[r2SCAN] tetragonal Zr2Si (P4/nmm, no. 129): theoretical band-gap energy = 0.0 eV; vs measured: Zr2Si (tetragonal, I4/mcm): band gap = 0 eV (metallic, no gap)
[PBEsol] rhombohedral MoVCl6 (R-3, no. 148): ΔEf = -1.0 eV per atom
[r2SCAN+D3(BJ)] CSe2 (P42/mnm) (remark: doubtful): me* = 1.13 m_e
[HSE06] rhombohedral FeTi2ScO6 (R3, no. 146) (remark: doubtful: it includes the strain energy of another functional's geometry): ΔEf = -3.0 eV per atom
[HSE06] rhombohedral InAuSe2 (R-3m, no. 166): volume per atom = 22 Å3/atom
[HSE06+D3] orthorhombic NbGaF8 (Amm2, no. 38), lattice fixed to that of InNbF8: photon energy at which the absorption coefficient reaches 10 μm⁻¹ = 7.060 eV, R(589 nm) = 4.487 %, real refractive index (589 nm) = 1.538, extinction coefficient at 589 nm = 0.000, real refractive index (193 nm) = 1.748, extinction coefficient at 193 nm = 0.093
[HSE06] orthorhombic Al2PdFe2B2 (Cmmm, no. 65), (001) plane strained biaxially by -0.8%: magnetic moment = 0.5 μ_B/atom
[GW (G0W0 from r2SCAN)] Pb4SnSe2Te3 (R-3m), +2.25% biaxial strain in the (0001) plane: theoretical band-gap energy = 0.4 eV
[PBEsol] cubic Cu (Fm-3m, no. 225): bulk modulus B = 166 GPa; vs measured: bulk modulus = 140 GPa (cold-drawn)
[MACE-MPA-0 (machine-learned potential)] tetragonal Cd2GaFe3 (P4/mmm, no. 123): ΔEf = 0.2 eV per atom
[B3PW91] orthorhombic UO2Br (Cmcm, no. 63), uniaxial strain ε = +1.6% along [100]: largest on-site spin moment = 1.075 μ_B
[PBEsol] tetragonal AgPt5 (P4/mmm, no. 123): N(E) within ~0.2 eV of EF = 1.424 states/eV per atom
[HISS] C14H12F12I2N2 (P-1), at 6 GPa: theoretical smallest valence-to-conduction band gap at the same k-point = 5.539 eV
[CHGNet 0.3.0 (machine-learned potential)] orthorhombic W3Ti2O12 (Pbcn, no. 60): volume per atom = 18 Å3/atom
[PBEsol] tetragonal Ga2Co5Fe (I4/mmm, no. 139): magnetic moment = 1.1 μ_B/atom
[HSE06] tetragonal SnMg2SiN4 (I-4, no. 82): theoretical smallest valence-to-conduction band gap at the same k-point = 3.751 eV